Calculations on Al2AmS4 in Cccm with r²SCAN yield an effective mass of electrons of 0.60 m_0.
With r2SCAN+rVV10, we obtain for C18H22N4O6 in P-1 an effective mass of electrons of 2.80 m_0.
With r²SCAN, we obtain for cesium rubidium magnesium hydride (Cs2RbMg3H9) in R-3m an effective mass of electrons of 0.41 m_0.
Calculations on Bi4O4ICl3 in P4mm with r2SCAN+rVV10 yield an effective mass of electrons of 0.40 m_0.
Calculations on zinc beryllium oxide (Zn2BeO3) in Imm2 with r²SCAN yield an effective mass of electrons of 0.32 m_0.
With r²SCAN, we obtain for AgBi6O4(AsO4)4 in P-1 an effective mass of electrons of 7.70 m_0.
With r2SCAN+rVV10, we obtain for rubidium potassium gold phosphide (Rb2K3AuP2) in P63/mmc an effective mass of electrons of 0.33 m_0.
Calculations on K2VSe2S in P-1 with r2SCAN+rVV10 yield an effective mass of electrons of 2.90 m_0.
With r²SCAN, we obtain for magnesium mercury tin sulfide (MgHgSnS4) in Imma an effective mass of electrons of 0.14 m_0.
With r²SCAN, we obtain for indium titanium niobium oxide (InTiNbO6) in P-31c an effective mass of electrons of 1.00 m_0.
With r²SCAN, we obtain for Li2HPO4 in Pmn21 an effective mass of electrons of 0.57 m_0.
Calculations on Sr2Al2SiO7 in P21 with r²SCAN yield an effective mass of electrons of 0.45 m_0.
Calculations on calcium hafnium sulfide (Ca2Hf3S8) in C2/m with r²SCAN yield an effective mass of electrons of 0.78 m_0.
Calculations on lead cadmium nickel oxide (PbCdNiO4) in Imma with r2SCAN+U yield an effective mass of electrons of 0.25 m_0.
Calculations on rubidium thallium iodide (Rb5TlI6) in C2/m with r2SCAN+rVV10 yield an effective mass of electrons of 1.10 m_0.
Calculations on OsGa3 intermetallic in P42/mnm with r²SCAN yield an effective mass of electrons of 0.75 m_0.